We ran DFT (r2SCAN) on Zr2SbS (R3m) and found that its interband ε2 (0.5 eV) is 25, its interband ε2 (0.75 eV) is 20, its interband ε2 (1 eV) is 25, its interband ε2 (1.25 eV) is 24, its interband ε2 (1.5 eV) is 23 and its interband ε2 (2 eV) is 22.
When La₃Au₄Zn₄ (Immm) is calculated with DFT (r2SCAN), the interband ε2 (0.5 eV) is 109, the interband ε2 (0.75 eV) is 60, the interband ε2 (1 eV) is 37, the interband ε2 (1.25 eV) is 27, the interband ε2 (1.5 eV) is 24 and the interband ε2 (2 eV) is 17.